Relaxed structures from a DFT study of these cases:
- an N vacancy with added H near the interface of Si3N4 on the polar faces of GaN
- an N vacancy near the interface of Si3N4 on the polar faces of GaN

They can include metastable forms and reference structures, such as a clean host or a free molecule. Learned potentials proposed many of the starting structures, and made any amorphous part.

A periodic cell (Ga75H22N145Si50), relaxed in r2SCAN:
292
Lattice="11.4786 0 0 -0.4415 11.4701 0 -0.2932 -0.2245 23.9293" pbc="T T T"
H 7.208 10.322 0.023
N 10.159 1.228 0.441
N 0.034 6.626 0.545
N 9.186 4.402 0.688
N 1.681 0.434 0.842
N 6.987 1.97 0.794
N 3.835 2.712 0.842
N 0.761 3.563 0.837
N 6.127 4.981 0.761
N 2.162 8.86 0.831
N 10.534 9.636 0.78
N 4.302 11.091 0.788
N 3.054 5.78 0.858
N 8.299 7.357 0.922
N 5.258 8.081 0.89
N 7.409 10.409 1.009
Ga 8.733 2.501 1.248
Ga 10.13 7.84 1.344
Ga 9.225 10.974 1.31
Ga 0.398 1.679 1.361
Ga 5.687 3.175 1.411
Ga 10.951 4.875 1.419
Ga 4.748 6.264 1.412
Ga 1.782 7.033 1.366
Ga 0.835 10.185 1.385
Ga 6.524 0.282 1.454
Ga 3.367 0.902 1.459
Ga 2.581 4.091 1.462
Ga 7.842 5.562 1.455
Ga 3.912 9.339 1.494
Ga 6.992 8.618 1.553
N 0.346 1.757 3.335
N 8.783 2.521 3.265
N 10.959 4.847 3.337
N 1.685 7.102 3.349
N 10.095 7.857 3.306
N 9.207 10.95 3.289
N 6.521 0.213 3.402
N 3.463 0.962 3.406
N 5.644 3.276 3.369
N 2.561 4.019 3.404
N 7.863 5.562 3.375
N 4.804 6.33 3.383
N 3.899 9.376 3.411
N 0.804 10.135 3.359
N 6.989 8.624 3.457
Ga 1.67 0.465 3.984
Ga 10.077 1.253 3.979
Ga 7 2.013 3.961
Ga 3.889 2.752 4.027
Ga 0.794 3.528 3.994
Ga 9.201 4.284 3.98
Ga 6.09 5.046 4.022
Ga 3.015 5.823 3.989
Ga -0.06 6.617 4.014
Ga 8.338 7.348 4.011
Ga 2.111 8.875 4.02
Ga 10.517 9.66 3.968
Ga 7.441 10.44 4
Ga 5.217 8.096 4.059
Ga 4.332 11.17 4.054
N 10.07 1.252 5.938
N 6.988 2.013 5.93
N 0.796 3.545 5.948
N 9.201 4.303 5.931
N 10.506 9.669 5.927
N 7.428 10.435 5.949
N 1.67 0.484 5.955
N 3.884 2.773 5.976
N 6.096 5.059 5.964
N 3.006 5.834 5.954
N -0.076 6.609 5.961
N 8.322 7.365 5.951
N 5.208 8.118 5.992
N 2.115 8.898 5.967
N 4.326 11.181 5.993
Ga 6.538 0.233 6.598
Ga 3.436 0.993 6.61
Ga 0.355 1.767 6.597
Ga 8.744 2.522 6.581
Ga 5.655 3.271 6.595
Ga 2.562 4.055 6.607
Ga 10.964 4.819 6.592
Ga 7.865 5.577 6.566
Ga 4.767 6.327 6.614
Ga 1.698 7.115 6.606
Ga 10.081 7.895 6.588
Ga 6.983 8.647 6.578
Ga 3.878 9.396 6.616
Ga 0.79 10.173 6.604
Ga 9.189 10.941 6.585
N 8.736 2.538 8.532
N 5.645 3.271 8.545
N 10.975 4.837 8.546
N 7.857 5.593 8.502
N 10.078 7.921 8.534
N 6.97 8.655 8.521
N 9.173 10.954 8.537
N 6.518 0.229 8.558
N 3.436 1.005 8.559
N 0.353 1.787 8.559
N 2.563 4.065 8.57
N 4.767 6.325 8.563
N 1.702 7.137 8.555
N 3.87 9.391 8.554
N 0.784 10.182 8.573
Ga 9.189 4.338 9.132
Ga 8.304 7.38 9.125
Ga 1.675 0.506 9.2
Ga 10.062 1.265 9.172
Ga 6.972 2.013 9.183
Ga 3.878 2.785 9.221
Ga 0.815 3.56 9.237
Ga 6.106 5.05 9.168
Ga 2.995 5.848 9.232
Ga -0.069 6.646 9.151
Ga 5.207 8.121 9.17
Ga 2.118 8.916 9.236
Ga 10.488 9.706 9.213
Ga 7.41 10.429 9.179
Ga 4.292 11.169 9.194
N 8.314 7.398 11.041
N 1.665 0.526 11.143
N 10.042 1.28 11.112
N 9.196 4.381 11.059
N 6.121 5.012 11.116
N -0.063 6.697 11.079
N 5.212 8.093 11.101
N 7.386 10.427 11.144
N 4.246 11.121 11.128
N 6.98 1.997 11.15
N 3.873 2.791 11.181
N 0.818 3.587 11.236
N 2.978 5.877 11.192
N 2.099 8.949 11.219
N 10.445 9.765 11.211
Ga 6.442 0.194 11.711
Ga 8.761 2.6 11.688
Ga 10.959 4.922 11.661
Ga 7.852 5.643 11.731
Ga 10.055 7.932 11.725
Ga 6.971 8.618 11.714
Ga 3.431 0.984 11.841
Ga 0.326 1.774 11.819
Ga 5.649 3.24 11.774
Ga 4.789 6.295 11.752
Ga 1.662 7.166 11.848
Ga 0.76 10.24 11.771
Ga 9.077 11.041 11.83
Ga 2.597 4.102 11.938
Ga 3.913 9.319 11.89
H 3.507 1.014 13.413
H 0.241 1.543 13.354
N 6.142 0.059 13.549
N 8.994 2.947 13.543
H 0.646 10.382 13.485
N 10.844 5.243 13.608
N 8.123 5.772 13.642
N 5.127 6.057 13.625
N 9.982 7.858 13.63
N 6.986 8.294 13.603
N 4.025 8.528 13.722
N 2.973 4.32 13.818
N 1.347 7.378 13.795
N 9.053 -0.027 13.901
N 5.598 3.111 13.892
H 0.043 4.581 14.017
H 6.574 3.384 14.071
Si 9.193 4.57 14.09
Si 8.394 7.423 14.154
Si 5.477 7.631 14.2
Si -0.242 6.898 14.3
H 0.492 2.644 14.423
Si 4.599 4.645 14.374
H 9.354 10.928 14.423
Si 5.703 1.347 14.631
Si 2.637 8.121 14.621
H 2.202 9.736 14.63
Si 6.989 11.149 14.605
Si 8.896 1.691 14.693
N 0.599 3.363 15.146
Si 0.956 10.477 15.189
N 7.338 1.357 15.313
Si 2.212 3.888 15.278
N 1.613 0.684 15.461
N 10.732 10.542 15.642
N 9.252 4.277 15.75
N 3.393 2.711 15.843
N 4.719 0.462 15.917
N 10.178 1.773 15.871
N 5.73 7.624 15.922
N 8.488 7.836 15.866
N 6.631 10.16 15.93
N -0.381 6.773 16.038
N 4.724 4.814 16.108
Si -0.032 0.718 16.228
Si 10.666 3.404 16.169
Si 3.075 1.137 16.263
N 2.882 7.87 16.295
H 9.092 5.05 16.383
N 1.971 5.224 16.416
Si 7.064 8.571 16.444
Si 9.805 7.549 16.919
N 1.312 9.901 16.879
Si 5.304 10.839 16.914
Si 4.554 3.32 16.992
Si 4.471 7.879 16.987
H 6.461 2.062 17.099
Si 3.472 5.381 17.226
Si 0.515 5.721 17.164
Si -0.323 10.121 17.282
N 4.271 9.551 17.531
N -0.377 4.171 17.612
Si 2.549 9.099 17.633
N 5.718 2.351 17.741
H 6.831 5.996 17.847
N 2.599 1.32 17.903
N 10.308 8.876 17.95
N -0.11 0.251 17.961
N 9.412 6.389 18.103
N 6.869 0.094 18.183
N 3.505 3.971 18.204
N 4.153 6.637 18.163
N 7.095 8.741 18.162
H 2.07 0.57 18.321
H 8.782 2.092 18.604
N 0.625 6.714 18.604
Si 7.941 5.944 18.81
Si 2.688 2.692 18.93
Si 7.388 10.335 18.889
Si 10.084 3.848 19.047
N 9.679 2.162 19.081
Si 5.923 1.243 19.164
Si 10.397 0.644 19.387
N 8.375 4.379 19.352
Si 10.584 6.476 19.386
N 2.142 8.807 19.361
N 9.002 10.643 19.496
Si 10.126 9.264 19.648
Si 6.524 8.097 19.736
Si 4.314 6.233 19.873
N 4.991 -0.107 19.964
N 1.323 2.992 19.968
Si 1.627 7.228 19.962
N 3.845 2.255 20.102
N 10.948 4.936 20.078
N 5.456 4.856 20.194
N 2.589 5.823 20.292
N 7.516 6.827 20.256
N 9.916 7.74 20.326
N 4.922 7.895 20.312
N 6.663 9.728 20.329
N 6.421 2.427 20.392
N 2.157 0.288 20.508
Si 7.134 3.992 20.453
Si 1.145 4.618 20.62
N -0.009 9.859 20.598
Si 1.737 10.032 20.596
Si 3.79 0.705 20.801
Si 4.914 3.322 20.766
Si 4.799 9.705 20.824
N 11.002 0.912 21.122
Si 1.143 1.568 21.056
H -0.369 10.677 21.107
Si 8.711 7.343 21.478
H 0.181 8.205 21.526
N 0.72 7.34 21.572
N 3.152 9.852 21.696
Si 7.279 10.069 21.928
N 8.378 0.26 22.145
N 7.372 4.276 22.187
N 0.785 4.805 22.327
N 8.222 8.719 22.327
N 4.518 3.612 22.416
N 9.56 6 22.364
N 5.546 10.13 22.42
H 7.575 0.803 22.486
N 4.084 0.921 22.476
Si 9.814 1.239 22.492
N 1.679 2.276 22.541
N 10.126 3.013 22.517
H 5.498 6.102 22.557
Si -0.15 6.215 22.656
Si 8.977 4.376 22.843
Si 5.788 4.706 22.94
Si 0.384 3.331 23.045
Si 4.062 10.813 22.97
Si 3.429 2.386 23.053
H 1.929 8.635 23.738
H 10.17 9.394 23.688
H 7.952 7.294 23.841
H 5.001 7.912 23.799

A periodic cell (Ga75H22N145Si50), relaxed in r2SCAN:
292
Lattice="11.4786 0 0 -0.4415 11.4701 0 -0.2932 -0.2245 23.9293" pbc="T T T"
H 7.189 10.324 0.027
N 10.159 1.227 0.442
N 0.031 6.622 0.55
N 9.184 4.399 0.69
N 1.681 0.434 0.843
N 6.987 1.97 0.796
N 3.835 2.715 0.844
N 0.759 3.561 0.839
N 6.126 4.982 0.761
N 2.161 8.86 0.83
N 10.532 9.634 0.778
N 4.304 11.096 0.796
N 3.052 5.781 0.858
N 8.296 7.356 0.922
N 5.256 8.081 0.889
N 7.406 10.408 1.011
Ga 8.733 2.499 1.247
Ga 10.126 7.839 1.343
Ga 9.222 10.973 1.306
Ga 0.395 1.678 1.361
Ga 5.687 3.177 1.41
Ga 10.948 4.873 1.42
Ga 4.746 6.265 1.411
Ga 1.78 7.033 1.366
Ga 0.833 10.184 1.382
Ga 6.525 0.284 1.46
Ga 3.366 0.904 1.459
Ga 2.578 4.091 1.461
Ga 7.84 5.561 1.455
Ga 3.91 9.341 1.494
Ga 6.99 8.617 1.554
N 0.34 1.757 3.334
N 8.779 2.522 3.265
N 10.953 4.847 3.337
N 1.68 7.103 3.348
N 10.089 7.857 3.305
N 9.202 10.95 3.287
N 6.518 0.215 3.406
N 3.46 0.964 3.406
N 5.641 3.278 3.368
N 2.557 4.02 3.403
N 7.859 5.562 3.376
N 4.8 6.331 3.382
N 3.895 9.377 3.411
N 0.799 10.135 3.356
N 6.984 8.625 3.458
Ga 1.665 0.465 3.978
Ga 10.071 1.253 3.977
Ga 6.997 2.016 3.961
Ga 3.886 2.754 4.024
Ga 0.789 3.529 3.991
Ga 9.195 4.284 3.98
Ga 6.086 5.048 4.022
Ga 3.011 5.824 3.985
Ga -0.066 6.617 4.011
Ga 8.333 7.348 4.011
Ga 2.107 8.875 4.016
Ga 10.511 9.66 3.964
Ga 7.437 10.439 3.999
Ga 5.213 8.097 4.059
Ga 4.328 11.171 4.051
N 1.663 0.487 5.948
N 10.061 1.253 5.935
N 6.982 2.017 5.931
N 0.788 3.548 5.944
N 9.192 4.305 5.932
N 10.497 9.669 5.922
N 7.421 10.435 5.949
N 3.88 2.778 5.972
N 6.089 5.062 5.965
N 3 5.836 5.952
N -0.086 6.61 5.956
N 8.313 7.367 5.953
N 5.201 8.119 5.994
N 2.109 8.9 5.962
N 4.32 11.183 5.991
Ga 6.534 0.236 6.592
Ga 3.428 0.997 6.598
Ga 0.347 1.769 6.59
Ga 8.737 2.524 6.58
Ga 5.649 3.274 6.595
Ga 2.554 4.056 6.601
Ga 10.956 4.821 6.59
Ga 7.858 5.579 6.568
Ga 4.759 6.328 6.614
Ga 1.688 7.115 6.596
Ga 10.073 7.896 6.587
Ga 6.976 8.648 6.579
Ga 3.87 9.398 6.61
Ga 0.781 10.175 6.593
Ga 9.182 10.942 6.582
N 3.428 1.013 8.544
N 0.342 1.79 8.548
N 8.727 2.541 8.533
N 5.639 3.278 8.548
N 10.964 4.839 8.544
N 7.846 5.596 8.507
N 1.688 7.135 8.542
N 10.066 7.92 8.532
N 6.958 8.656 8.527
N 9.162 10.955 8.533
N 6.514 0.234 8.553
N 2.552 4.067 8.563
N 4.756 6.329 8.567
N 3.86 9.397 8.552
N 0.772 10.186 8.556
Ga 9.18 4.341 9.132
Ga -0.08 6.646 9.15
Ga 8.296 7.382 9.13
Ga 1.667 0.508 9.185
Ga 10.055 1.266 9.166
Ga 6.965 2.016 9.184
Ga 3.868 2.79 9.214
Ga 0.803 3.561 9.231
Ga 6.097 5.054 9.174
Ga 2.978 5.849 9.222
Ga 5.194 8.126 9.163
Ga 2.097 8.914 9.215
Ga 10.481 9.707 9.209
Ga 7.402 10.433 9.178
Ga 4.285 11.184 9.17
N 8.297 7.4 11.049
N 1.661 0.533 11.111
N 10.034 1.279 11.106
N 9.183 4.385 11.06
N 6.106 5.025 11.133
N -0.076 6.696 11.078
N 5.188 8.105 11.113
N 7.373 10.428 11.147
N 4.242 11.148 11.107
N 6.97 2.001 11.155
N 3.866 2.802 11.171
N 0.805 3.588 11.228
N 2.96 5.877 11.178
N 2.081 8.94 11.187
N 10.438 9.763 11.191
Ga 6.437 0.2 11.717
Ga 8.758 2.6 11.685
Ga 10.95 4.923 11.662
Ga 7.846 5.644 11.742
Ga 4.762 6.3 11.731
Ga 10.048 7.939 11.724
Ga 6.96 8.622 11.718
Ga 3.409 0.999 11.826
Ga 0.325 1.768 11.808
Ga 5.638 3.244 11.778
Ga 3.871 9.354 11.776
Ga 0.753 10.252 11.801
Ga 9.079 11.033 11.814
Ga 2.582 4.103 11.929
Ga 1.648 7.165 11.857
H 0.25 1.535 13.343
H 3.527 1.019 13.396
H 0.74 10.388 13.399
N 8.999 2.942 13.536
N 6.123 0.035 13.565
N 10.836 5.237 13.612
N 4.987 6.15 13.628
N 9.968 7.842 13.626
N 6.965 8.291 13.612
N 8.098 5.758 13.665
N 2.966 4.299 13.807
N 1.367 7.354 13.79
N 3.995 8.776 13.841
N 9.058 -0.045 13.9
N 5.603 3.143 13.885
H 0.036 4.574 14.017
H 6.579 3.413 14.069
Si 9.191 4.56 14.098
Si 8.386 7.415 14.165
Si 5.467 7.652 14.234
H 4.268 9.705 14.202
Si -0.232 6.899 14.291
H 0.512 2.627 14.416
Si 4.569 4.673 14.37
H 9.362 10.898 14.402
Si 5.705 1.356 14.639
Si 6.996 11.153 14.615
Si 8.92 1.681 14.681
Si 2.388 8.387 14.74
N 0.615 3.339 15.145
N 7.35 1.36 15.293
Si 2.219 3.878 15.277
Si 1.105 10.336 15.286
N 1.673 0.608 15.433
N 10.832 10.459 15.658
N 10.218 1.731 15.834
N 3.41 2.699 15.836
N 9.266 4.241 15.754
N 4.734 0.442 15.926
N 5.716 7.641 15.936
N 8.485 7.836 15.874
N 6.631 10.161 15.937
N -0.372 6.784 16.036
N 4.72 4.822 16.1
Si 0.018 0.659 16.169
Si 10.687 3.366 16.171
Si 3.084 1.123 16.265
N 2.854 7.917 16.349
H 9.111 5.008 16.397
N 1.974 5.221 16.411
Si 7.069 8.574 16.463
Si 9.819 7.564 16.923
Si 5.323 10.84 16.949
Si 4.559 3.321 16.987
Si 4.449 7.881 17.001
H 6.476 2.07 17.108
N 1.381 10.008 17.083
Si 3.469 5.383 17.228
Si 0.521 5.722 17.164
Si -0.284 10.131 17.332
N -0.369 4.163 17.608
N 4.311 9.546 17.581
N 5.723 2.352 17.739
Si 2.583 9.112 17.74
H 6.842 6.008 17.847
N -0.132 0.267 17.942
N 2.597 1.331 17.898
N 10.329 8.876 17.968
N 9.425 6.393 18.102
N 6.886 0.103 18.199
N 3.511 3.971 18.2
N 4.157 6.631 18.172
N 7.112 8.744 18.175
H 2.094 0.561 18.314
N 0.642 6.71 18.614
H 8.751 2.103 18.661
Si 7.953 5.951 18.809
Si 2.694 2.692 18.928
Si 7.402 10.337 18.906
Si 10.087 3.849 19.042
N 9.672 2.169 19.086
Si 5.925 1.247 19.174
N 8.378 4.385 19.35
Si 10.4 0.651 19.37
Si 10.596 6.476 19.387
N 2.18 8.778 19.442
N 9.013 10.644 19.51
Si 6.531 8.097 19.746
Si 10.137 9.261 19.665
Si 4.319 6.229 19.881
N 4.999 -0.112 19.974
N 1.334 2.986 19.972
Si 1.636 7.21 19.993
N 3.859 2.249 20.094
N 10.954 4.932 20.077
N 5.462 4.855 20.196
N 2.598 5.806 20.309
N 7.525 6.826 20.258
N 9.927 7.734 20.336
N 4.932 7.89 20.326
N 6.67 9.726 20.341
N 6.43 2.431 20.395
N 2.166 0.28 20.52
Si 7.138 4 20.453
Si 1.149 4.608 20.625
N -0.003 9.855 20.622
Si 1.745 10.023 20.637
Si 3.797 0.704 20.807
Si 4.92 3.321 20.768
Si 4.807 9.702 20.841
N 11.007 0.913 21.119
Si 1.148 1.562 21.057
H -0.363 10.689 21.107
Si 8.718 7.338 21.483
H 0.19 8.198 21.543
N 0.725 7.33 21.592
N 3.164 9.854 21.729
Si 7.289 10.067 21.937
N 8.384 0.258 22.148
N 7.373 4.278 22.188
N 0.785 4.798 22.331
N 8.23 8.714 22.334
N 4.517 3.614 22.415
N 9.562 5.993 22.369
N 5.558 10.133 22.433
H 7.583 0.798 22.498
N 4.095 0.927 22.481
Si 9.819 1.237 22.488
N 1.681 2.272 22.544
N 10.126 3.01 22.52
H 5.498 6.105 22.558
Si -0.151 6.206 22.664
Si 8.977 4.372 22.845
Si 5.788 4.708 22.94
Si 0.384 3.324 23.047
Si 4.074 10.82 22.981
Si 3.431 2.388 23.055
H 1.931 8.634 23.738
H 10.166 9.391 23.686
H 7.948 7.295 23.841
H 4.998 7.913 23.799

A periodic cell (Ga75H22N145Si50, charge +2), relaxed in r2SCAN:
292
Lattice="11.4786 0 0 -0.4415 11.4701 0 -0.2932 -0.2245 23.9293" pbc="T T T"
H 7.192 10.325 0.029
N 10.159 1.226 0.443
N 0.03 6.622 0.555
N 9.183 4.398 0.692
N 1.682 0.433 0.847
N 6.987 1.97 0.794
N 3.836 2.715 0.846
N 0.758 3.559 0.843
N 6.123 4.983 0.761
N 2.161 8.86 0.834
N 10.534 9.633 0.782
N 4.304 11.099 0.801
N 3.051 5.781 0.862
N 8.297 7.354 0.925
N 5.255 8.082 0.89
N 7.407 10.409 1.013
Ga 8.732 2.499 1.244
Ga 10.126 7.839 1.342
Ga 9.224 10.97 1.304
Ga 0.396 1.676 1.36
Ga 5.688 3.177 1.407
Ga 10.947 4.871 1.42
Ga 4.746 6.266 1.406
Ga 1.781 7.034 1.365
Ga 0.834 10.183 1.381
Ga 6.527 0.285 1.457
Ga 3.366 0.905 1.459
Ga 2.577 4.091 1.459
Ga 7.839 5.56 1.452
Ga 6.99 8.617 1.548
Ga 3.91 9.341 1.492
N 0.342 1.753 3.337
N 8.781 2.519 3.264
N 10.954 4.843 3.338
N 10.091 7.856 3.309
N 9.205 10.946 3.29
N 6.522 0.214 3.405
N 3.461 0.962 3.41
N 5.644 3.275 3.367
N 2.559 4.017 3.403
N 7.861 5.559 3.375
N 4.803 6.328 3.381
N 1.683 7.101 3.354
N 3.897 9.374 3.414
N 0.801 10.133 3.363
N 6.987 8.622 3.455
Ga 1.667 0.463 3.97
Ga 10.071 1.25 3.967
Ga 7 2.014 3.952
Ga 3.891 2.753 4.012
Ga 0.792 3.526 3.98
Ga 9.197 4.28 3.971
Ga 6.089 5.043 4.012
Ga 3.015 5.819 3.972
Ga -0.064 6.613 4.001
Ga 8.333 7.344 4
Ga 5.217 8.093 4.046
Ga 2.11 8.873 4.011
Ga 10.513 9.657 3.957
Ga 7.439 10.436 3.988
Ga 4.333 11.17 4.039
N 10.063 1.25 5.934
N 6.986 2.013 5.929
N 0.793 3.543 5.94
N 9.196 4.299 5.93
N 3.008 5.827 5.949
N 8.315 7.36 5.949
N 10.501 9.665 5.932
N 7.424 10.43 5.945
N 1.667 0.482 5.957
N 3.887 2.773 5.967
N 6.095 5.055 5.961
N -0.083 6.602 5.955
N 5.209 8.113 5.988
N 2.113 8.895 5.975
N 4.328 11.18 5.986
Ga 6.541 0.235 6.577
Ga 3.44 0.995 6.575
Ga 0.345 1.769 6.568
Ga 8.739 2.521 6.57
Ga 5.655 3.27 6.582
Ga 2.56 4.045 6.581
Ga 10.958 4.811 6.573
Ga 7.861 5.571 6.553
Ga 4.769 6.321 6.593
Ga 1.693 7.099 6.57
Ga 10.073 7.884 6.562
Ga 6.982 8.644 6.562
Ga 3.887 9.395 6.582
Ga 0.783 10.172 6.576
Ga 9.179 10.943 6.562
N 6.521 0.231 8.548
N 3.444 1.011 8.534
N 0.34 1.791 8.541
N 8.732 2.534 8.532
N 5.646 3.272 8.545
N 10.968 4.827 8.539
N 7.852 5.586 8.502
N 1.694 7.11 8.536
N 10.065 7.902 8.523
N 6.968 8.652 8.521
N 3.883 9.394 8.537
N 9.159 10.954 8.528
N 2.557 4.049 8.555
N 4.769 6.321 8.557
N 0.777 10.181 8.598
Ga 1.684 0.547 9.125
Ga 9.183 4.332 9.12
Ga -0.085 6.626 9.117
Ga 8.29 7.367 9.111
Ga 5.211 8.114 9.141
Ga 2.137 8.883 9.122
Ga 10.445 9.685 9.143
Ga 10.056 1.263 9.157
Ga 6.97 2.012 9.174
Ga 3.883 2.787 9.203
Ga 0.809 3.558 9.218
Ga 6.107 5.044 9.161
Ga 3.002 5.821 9.181
Ga 7.399 10.429 9.167
Ga 4.301 11.184 9.15
N 8.298 7.391 11.039
N 1.676 0.546 11.104
N 10.042 1.271 11.104
N 9.191 4.38 11.057
N 6.114 5.019 11.129
N -0.076 6.679 11.066
N 5.196 8.098 11.101
N 7.381 10.423 11.145
N 4.25 11.146 11.095
N 6.976 1.997 11.154
N 3.874 2.789 11.171
N 0.813 3.574 11.231
N 2.989 5.843 11.156
N 2.109 8.911 11.166
N 10.432 9.745 11.205
Ga 0.766 10.234 11.344
Ga 6.447 0.202 11.717
Ga 8.758 2.596 11.677
Ga 10.952 4.898 11.655
Ga 7.851 5.634 11.733
Ga 4.785 6.296 11.722
Ga 1.677 7.103 11.704
Ga 10.033 7.904 11.705
Ga 6.967 8.619 11.706
Ga 3.908 9.362 11.747
Ga 3.439 0.996 11.831
Ga 0.313 1.769 11.816
Ga 5.647 3.242 11.776
Ga 9.067 11.046 11.826
Ga 2.591 4.075 11.93
H 0.275 1.496 13.346
H 3.5 0.999 13.398
H 0.805 8.418 13.391
N 9.014 2.939 13.529
N 6.114 0.037 13.565
N 10.855 5.229 13.618
N 4.977 6.168 13.624
N 9.966 7.839 13.62
N 6.97 8.296 13.602
N 8.106 5.762 13.661
N 1.274 7.569 13.732
N 2.945 4.346 13.807
N 4.028 8.818 13.828
N 9.058 -0.045 13.9
N 5.593 3.155 13.885
H 0.037 4.551 14.042
H 6.566 3.43 14.074
Si 9.179 4.549 14.103
H 4.344 9.754 14.145
Si 8.373 7.419 14.17
Si 5.487 7.655 14.236
Si -0.323 6.849 14.335
H 0.515 2.622 14.427
Si 4.561 4.69 14.374
H 9.356 10.897 14.405
Si 5.706 1.367 14.643
Si 6.992 11.16 14.616
Si 8.923 1.685 14.682
Si 2.49 8.502 14.768
N 0.611 3.345 15.145
N 7.352 1.369 15.282
Si 2.214 3.892 15.28
N 1.685 0.633 15.445
Si 1.148 10.388 15.429
N 10.865 10.464 15.667
N 10.218 1.733 15.834
N 3.417 2.725 15.824
N 9.264 4.24 15.755
N 4.735 0.452 15.926
N 5.726 7.651 15.934
N 8.489 7.849 15.872
N 6.629 10.17 15.937
N 4.715 4.848 16.099
N -0.382 6.778 16.05
Si 0.011 0.673 16.197
Si 10.684 3.369 16.181
Si 3.105 1.157 16.274
N 2.869 7.945 16.326
H 9.085 4.995 16.408
N 1.965 5.252 16.395
Si 7.074 8.589 16.473
Si 9.804 7.567 16.945
Si 4.565 3.346 16.99
Si 4.466 7.89 17.008
Si 5.331 10.857 16.962
H 6.489 2.1 17.121
N 1.384 9.994 17.127
Si 3.458 5.395 17.23
Si 0.516 5.713 17.191
Si -0.303 10.135 17.362
N -0.367 4.163 17.614
N 4.314 9.552 17.583
N 5.719 2.367 17.737
H 6.842 6.012 17.85
Si 2.606 9.115 17.795
N -0.131 0.272 17.949
N 2.592 1.349 17.893
N 10.315 8.878 17.979
N 9.422 6.39 18.109
N 6.878 0.116 18.204
N 3.498 3.984 18.191
N 4.129 6.653 18.169
N 7.11 8.754 18.178
H 2.112 0.573 18.324
N 0.639 6.72 18.616
H 8.724 2.11 18.723
Si 7.946 5.952 18.82
Si 2.698 2.702 18.936
Si 7.395 10.35 18.917
N 9.673 2.173 19.079
Si 10.083 3.852 19.057
Si 5.902 1.261 19.185
Si 10.393 0.659 19.392
N 8.378 4.387 19.355
Si 10.594 6.478 19.4
N 2.18 8.779 19.464
N 9.011 10.651 19.51
Si 10.126 9.265 19.688
Si 6.532 8.103 19.757
Si 4.317 6.234 19.89
N 4.991 -0.119 19.972
N 1.347 2.991 19.982
Si 1.631 7.21 20.014
N 3.889 2.239 20.065
N 10.961 4.934 20.079
N 5.458 4.859 20.186
N 2.597 5.808 20.311
N 7.523 6.829 20.263
N 9.923 7.734 20.343
N 4.929 7.894 20.323
N 6.668 9.731 20.346
N 6.435 2.435 20.399
N 2.165 0.285 20.515
Si 7.14 4.002 20.462
Si 1.153 4.609 20.639
N -0.007 9.861 20.628
Si 1.741 10.03 20.66
Si 3.797 0.703 20.809
Si 4.923 3.325 20.771
Si 4.804 9.705 20.851
N 11.007 0.916 21.12
Si 1.148 1.564 21.065
H -0.366 10.699 21.111
Si 8.715 7.338 21.496
N 0.721 7.331 21.596
H 0.185 8.198 21.55
N 3.159 9.858 21.74
Si 7.287 10.073 21.946
N 8.382 0.264 22.146
N 7.368 4.285 22.191
N 0.784 4.799 22.338
N 8.23 8.72 22.335
N 4.509 3.62 22.411
N 9.561 5.993 22.372
N 5.555 10.137 22.437
H 7.578 0.808 22.486
N 4.095 0.933 22.479
Si 9.814 1.24 22.498
N 1.68 2.272 22.549
N 10.124 3.011 22.52
H 5.49 6.108 22.556
Si -0.154 6.205 22.674
Si 8.974 4.372 22.849
Si 5.783 4.713 22.943
Si 4.072 10.826 22.989
Si 3.429 2.391 23.059
Si 0.381 3.324 23.053
H 1.932 8.634 23.742
H 10.171 9.391 23.689
H 7.949 7.291 23.844
H 4.996 7.914 23.799
